DFT results

r²SCAN+rVV10 gives As1 Cu1 Fe1 I1 in P4/nmm a crystallographic density Dx of 6.42 g cm⁻³, an energy relative to the most stable decomposition products of 176 meV atom⁻¹, a cohesive energy per atom of 3.41 eV/atom and a density of states at the Fermi energy of 0.32 per eV per atom. r²SCAN+rVV10 gives the Mg1 Te1(001) surface in P4/nmm a surface energy per unit area of 0.1 J m⁻². r²SCAN+rVV10 predicts that Ge1 Ni2 Te5 in P3m1 has an E_f of -0.2 eV/atom. r²SCAN predicts that Ga3 Pt1 Zr4 in Imm2 has a volume of 19 Å³ per atom. r²SCAN+rVV10 gives Ba3 Ir1 O5 in Pnnm a total magnetic moment per atom of 0.1 μB/atom. r²SCAN+U gives B2 Cu1 O4 in I4₁/amd a total magnetic moment per atom of 0.0 μB/atom. r²SCAN+U gives CoFeIn2O6 in P3m1 a K0 of 187 GPa. HSE gives Bi2 O7 Se1 in P2₁ a calculated energy gap of 1.7 eV.